First-principles data

Formula & Symmetry & System & Functional & Result \\
\hline
CoPt3 & C2/m & spins up-down-up-down & PBEsol & mean distance to the nearest neighbour 2.613 Å \\
In$_4$NAs$_2$Sb & R3m, #160 & -3% uniaxial deformation along [0001], cell otherwise fixed & r2SCAN & mean distance to the nearest neighbour 2.464 Å; shortest distance from Sb to its first shell of neighbours 2.715 Å; longest distance from Sb to its first shell of neighbours 2.775 Å \\
BaSiP$_2$O$_8$ & C2/m, #12 & -2.4% (001) biaxial strain, out-of-plane dimension fixed & HSE06 & mean distance to the nearest neighbour 1.630 Å; shortest distance from Ba to its first shell of neighbours 2.691 Å; longest distance from Ba to its first shell of neighbours 2.925 Å \\
Se & C2/c, #15 & +1% (001) biaxial strain, out-of-plane dimension fixed & r2SCAN+D3(BJ) & mean distance to the nearest neighbour 2.348 Å; shortest distance from Se to its first shell of neighbours 2.340 Å; longest distance from Se to its first shell of neighbours 2.367 Å \\